DFT-r2SCAN predicts that MgCaSe2 (R3m, no. 160) (remark: doubtful) has a hole mass (harmonic mean over directions) of 1.395 m_e.

DFT-r2SCAN predicts that Zr3PtNi2Zn3 (P-62m, no. 189) has a lowest optical phonon at the zone centre (negative if imaginary) of 101.0 cm⁻¹.

DFT-r2SCAN predicts that CsAcTe2 (P6_3/mmc, no. 194) has a mean electron mass of 0.52 m_e.

HISS+SOC predicts that ScSbSe (P4/nmm, no. 129) has a density of states within about 0.2 eV of the Fermi level of 0.329 states/eV per atom.

DFT-HSE06 predicts that Nb3WAl2 (P4/mmm) has a theoretical band gap of 0.0 eV.

DFT-r2SCAN predicts that Mn2CoIn (P4mm, no. 99) (remark: doubtful: a reported test of magnetic order or of stability may not show what is said of it) has a largest spin moment on one atom of 3.768 μB.

DFT (LDA) gives Sr2Mg2PdPtSi4 (C222, no. 21) a volume of 19 Å³/atom.

PET-OMat-S (machine-learned potential) gives BaCuGa2 (R-3m, no. 166) a volume of 24 Å³/atom.

DFT-r2SCAN predicts that ScAg2Ga2 (I4/mmm, no. 139) (remark: without LO-TO splitting) has a top optical phonon of 270 cm-1.

DFT-r2SCAN gives NiSiP (F-43m, no. 216) (on the lattice of NiAlP) a mean distance to the nearest neighbour of 2.352 Å and a mean distance from the Si site to its 4 nearest neighbours of 2.352 Å.

r²SCAN+rVV10 gives MgZnPbSnS4 (P2/m, no. 10) (+2.4% uniaxial strain along [010], other dimensions held) an energy relative to the unstrained cell of 3.769 meV/atom and a uniaxial stress, positive in tension of 2.334 GPa.

DFT-HSE06 predicts that AgTaCl6 (R-3) (at 1.5 GPa) has a theoretical smallest direct gap of 3.178 eV.

HSEsol gives La6MoO12 (R-3, no. 148) (+1.5% biaxial strain in the (10-10) plane, other dimensions held) a theoretical smallest direct gap of 3.761 eV.

MACE-MPA-0 (machine-learned potential) predicts that Ca3Zr2TiN6 (C2/m, no. 12) (remark: without LO-TO splitting) has a top optical phonon of 601 cm-1.

DFT-PBEsol gives L12 TaCo3 (Pm-3m) (+2.4% biaxial strain in the (111) plane, other dimensions held) a lowest optical phonon at the zone centre (negative if imaginary) of 155.4 cm⁻¹.

DFT (LDA) gives Sn7C (Pm, no. 6) (+3.6% shear strain between [001] and [010]) a density of states within about 0.2 eV of the Fermi level of 0.244 states/eV per atom, an energy relative to the unstrained cell of 3.114 meV/atom and a shear stress of 0.971 GPa.

PET-MAD-S 1.6 (machine-learned potential) predicts that Rb2Ra2S2O (Cm, no. 8) has a shear modulus (Hill average) of 12.09 GPa, a Young's modulus (Hill average) of 30.14 GPa, a highest zone-centre vibration of the computed cell of 315.8 cm⁻¹, an energy of mixing from Rb2Ra2O3 and Rb2Ra2S3 in the C2/m structure of 28.20 meV/atom, a Poisson's ratio (Hill average) of 0.247 and a longitudinal speed of sound in a polycrystal of 2.865 km/s.

PET-OMat-S (machine-learned potential) gives ZnSiN2 (zinc silicon nitride) (I-42d, no. 122) (+1% biaxial strain in the (110) plane) a lowest optical phonon at the zone centre (negative if imaginary) of 165.5 cm⁻¹.

DFT-PBEsol predicts that TiRuPtCu (Pmmm) has a volume of 14 Å³/atom.

DFT-HSE06 gives Zr3MoC2N2 (P-6m2, no. 187) (remark: doubtful: it includes the strain energy of another functional's geometry) an energy of formation of -1.1 eV/atom.

AM05 gives Ba3La (Fm-3m, no. 225) an energy of formation of 0.2 eV/atom.

GW (G0W0 from PBE) predicts that SrZrN2 (P4/nmm, no. 129) has a theoretical band gap of 2.2 eV.

PET-OMAD-S (machine-learned potential) gives CsH2I (Pmmn, no. 59) (+0.8% biaxial strain in the (001) plane) a volume of 30 Å³/atom.

MACE-MPA-0 (machine-learned potential) gives TiV4AlC2 (P-6m2, no. 187) a volume of 12 Å³/atom.

DFT-HSE06 predicts that CaYPt4Zn2 (P-6m2, no. 187) has an energy of formation of -0.9 eV/atom.

DFT-PBEsol predicts that LaMnFeGe2 (I-4m2, no. 119) has a density of states within about 0.2 eV of the Fermi level of 0.520 states/eV per atom, a spin polarisation near the Fermi level of 4.74 % and a largest spin moment on one atom of 2.478 μB.

DFT-HSE06 gives La2CuAuZn4SnGe (Amm2, no. 38) a volume of 21 Å³/atom.

PET-OMAD-S (machine-learned potential) gives Ga2Te3 (gallium sesquitelluride) (I4_1md, no. 109) a volume of 35 Å³/atom.

DFT-PBEsol gives CsLiGeF6 (P312) (on the lattice of RbLiGeF6) a static permittivity of 5.

rev-vdW-DF2 gives ScAuGe (P6_3mc, no. 186) (+1% uniaxial strain along [11-20]) a density of states within about 0.2 eV of the Fermi level of 0.319 states/eV per atom, an energy relative to the unstrained cell of 0.681 meV/atom and a uniaxial stress, positive in tension of 1.156 GPa.

HSE06+D3(BJ) predicts that Al2B (P6_3/mmc, no. 194) (on the lattice of Al2C) has a theoretical band gap of 0.0 eV.

DFT-HSE06 predicts that SrPt2B2N (I4/mmm, no. 139) (at 5 GPa) has a density of states within about 0.2 eV of the Fermi level of 0.198 states/eV per atom.